Simulation summary

scheelite-type CaMoO4, +3% uniaxial strain along [110] by hybrid DFT (HSE06) => lattice parameter c 11.37 Å, mass density 4.170 g cm⁻³, average nearest-neighbor distance 1.876 Å, minimum distance from Mo to its nearest neighbors 1.761 Å, d_max from Mo to its first coordination shell 1.766 Å, mean lateral strain ε_lat -0.851 % [expt.: unstrained CaMoO4 (scheelite, I41/a): a = 5.226, c = 11.43 Å (298 K, X-ray diffraction), density = 4.28 g/cm³]
PbMgCd2TeSSe2 [P1] by DFT (r2SCAN) => average bond length from Mg to its 4 closest atoms 2.612 Å